r²SCAN predicts that cubic ZnO₂ has an average longitudinal optical (LO) phonon energy of 53 meV.
r²SCAN+rVV10 and r²SCAN gives monoclinic Tl₄O₃ (P2₁/m, #11) an average longitudinal optical (LO) phonon energy of 31 meV.
r²SCAN predicts that Ag2TeO3 (P21/c) has an average longitudinal optical (LO) phonon energy of 32 meV.
r²SCAN gives MgPt3O6 (Cmmm) an average longitudinal optical (LO) phonon energy of 41 meV.
r²SCAN predicts that CaMg3O4 (Pmmm) has an average longitudinal optical (LO) phonon energy of 73 meV.
r²SCAN+rVV10 and r²SCAN predicts that Ag3InTiSe4 (P-43m) has an average longitudinal optical (LO) phonon energy of 16 meV.
r²SCAN predicts that PX-phase PbTiO₃ has an average longitudinal optical (LO) phonon energy of 53 meV.
r²SCAN gives cubic LiGaSi (F4̄3m, #216) an average longitudinal optical (LO) phonon energy of 43 meV.